Simulation summary

Ti$_6$CN$_5$ (C2/m, No. 12) was studied in r²SCAN, where its ΔH$_f$ equals -1.81 eV atom⁻¹. Within r2SCAN+rVV10, BaZnBiSb (I4/mmm, No. 139) is found to have a ΔH$_f$ of -0.72 eV atom⁻¹. Bi10Te3 (R-3m) was studied in r2SCAN+rVV10, where its ΔH$_f$ equals -0.10 eV atom⁻¹. Within r2SCANh, In$_6$WO$_{12}$ (R$\bar{3}$, No. 148) is found to have a ΔH$_f$ of -1.94 eV atom⁻¹.